Computed values

## CsAcS2 (space group R-3m)
HSE06+BSE results
refractive index at 589 nm with excitons: 2.305

## AlBaInPd (space group R3m)
r²SCAN results
resistivity at 300 K: 58.2 μΩ cm